First-principles data

| Crystal | Symmetry | Case | Theory | Remark | Result |
|---|---|---|---|---|---|
| Ba3Lu2O6 | I4/mmm | (100) surface | r2SCAN meta-GGA | - | surface energy 0.82 J/m^2 |
| K17CuC18O18N18 | C2 | (001) surface | r2SCAN meta-GGA | - | surface energy 0.31 J/m^2 |
| 3R-CuInO2 | - | - | the study of doping limits (r2SCAN, against HSE06's band edges) | - | p-type doping limit above the VBM -0.41 eV; depth of the n-type pinning level below the bottom of the conduction band -0.22 eV |
| rhombohedral CeThN2 | No. 166 | - | r2SCAN meta-GGA | the magnetic order is undecided | total magnetic moment per atom 0.20 Bohr magnetons per atom |
| trigonal Ti6N | No. 162 | - | r2SCAN meta-GGA | - | cell volume per atom 15.4 Å³ per atom |
| orthorhombic BAsO4 (110) | No. 20 | - | the study of adsorption in HSE06 (starting from r2SCAN's structures) | - | HSE06 adsorption energy of H2O -0.72 eV; HSE06 adsorption energy of NH3 -1.37 eV; H2O adsorption energy minus NH3 adsorption energy with the HSE06 hybrid functional 0.65 eV |
| orthorhombic In3AlF6 (101) | No. 71 | - | r2SCAN meta-GGA | perhaps lowered by a distortion | surface energy 0.07 J/m^2 |
| trigonal Zr7Ga4C5 (10-10) | No. 164 | - | r2SCAN meta-GGA | perhaps lowered by a distortion | surface energy 1.51 J/m^2 |
| Li3SF | Pm-3m | - | r2SCAN meta-GGA | - | cell volume per atom 11.3 Å³ per atom |
| Bi5HfO7(NO3)4F | P1 | - | optB86b-vdW | - | calculated density 6.98 g/cc |
| orthorhombic ZrNb7In20 | No. 25 | - | r2SCAN meta-GGA | - | cell volume per atom 21.9 Å³ per atom |
| tetragonal NaNb4W2Bi | No. 129 | - | r2SCAN+rVV10 | - | cell volume per atom 20.0 Å³ per atom |